Computed values

Ta2Mn [I4/mmm], neutral Ta vacancy, 27-atom cell; r2SCAN; average outward relaxation of the first-neighbor shell around the defect -0.006 Å; largest displacement of a host atom 0.129 Å
Ga7As6Sb [Cm, No. 8], neutral V_As (site 6 of 6), periodic cell with 42 atoms; r2SCAN; average outward relaxation of the first-neighbor shell around the defect -0.238 Å; largest displacement of a host atom 0.621 Å
FeUSi [Pnma, No. 62], neutral Fe_Si, periodic cell with 24 atoms; PBEsol; average outward relaxation of the first-neighbor shell around the defect 0.179 Å; largest displacement of a host atom 0.503 Å
Sn3P4 [R-3m], neutral P-on-Sn antisite (3-fold site), 28-atom cell; r2SCAN; average outward relaxation of the first-neighbor shell around the defect -0.180 Å; largest displacement of a host atom 0.204 Å
Cs2NaInH6 [Fm-3m], neutral Cs vacancy, 40-atom cell; PBEsol; average outward relaxation of the first-neighbor shell around the defect 0.079 Å; largest displacement of a host atom 0.143 Å
SnPdLu [P31m, No. 157], neutral V_Pd (next to 3 Lu and 6 Sn), periodic cell with 27 atoms; r2SCAN; average outward relaxation of the first-neighbor shell around the defect -0.047 Å; largest displacement of a host atom 0.097 Å
AgBa2 [P31m, No. 157], neutral V_Ba (11-fold site), periodic cell with 27 atoms; PBEsol; average outward relaxation of the first-neighbor shell around the defect -0.123 Å; largest displacement of a host atom 1.246 Å
Mo3VTe8 [Imm2], neutral Mo-on-Te antisite (site 3 of 4), 24-atom cell; rVV10; average outward relaxation of the first-neighbor shell around the defect -0.176 Å; largest displacement of a host atom 0.184 Å